DFT results

compound; space group; case; method; volume per atom [Å3/atom]
Cs3TeO4F; P-43m; +3% biaxial strain in the (111) plane; rMS-RPBEl; 31